HfNiC [P-62m, no. 189]
functional: PBEsol
volume per atom: 10.9 Å3/atom

CsRb$_{3}$Te$_{2}$ [P-4m2, no. 115]
functional: PBEsol
formation energy: -0.99 eV atom⁻¹

Rh$_{3}$As$_{2}$ [P-3m1, no. 164]
functional: r2SCAN
calculated VBM–CBM gap: 0.00 eV

In$_{3}$AlP$_{3}$As [R3m, no. 160]
functional: PBEsol
lowest zone-center optical phonon frequency (negative if imaginary): 38.48 cm-1

Mg$_{2}$CdHgTe$_{4}$ [I-4, no. 82]
functional: PBEsol
θ$_{D}$ from the mean sound velocity: 158.9 K

Pb$_{4}$CdS$_{3}$Se$_{2}$ [I4mm, no. 107]
functional: r²SCAN+rVV10
electron effective mass: 0.20 m₀

YScCu$_{2}$Te$_{4}$ [P2/m, no. 10]
functional: optPBE-vdW
volume per atom: 28.0 Å3/atom

rhombohedral KZn2BS3Cl2 [R32]
functional: PBEsol
formation energy: -0.96 eV atom⁻¹

Ba$_{2}$Cd$_{2}$As$_{2}$O [I4/mmm, no. 139]
functional: MACE-MPA-0 (machine-learned potential)
formation energy: -0.98 eV atom⁻¹

In$_{3}$Ga$_{3}$SeS$_{2}$Te$_{3}$ [P1, no. 1]
functional: rVV10
formation energy: -0.41 eV atom⁻¹

VIrPb [F-43m]
functional: rSCAN
volume per atom: 19.4 Å3/atom

Cd$_{2}$ZnSe$_{3}$ [P3m1, no. 156]
functional: Stillinger-Weber (force field)
volume per atom: 25.9 Å3/atom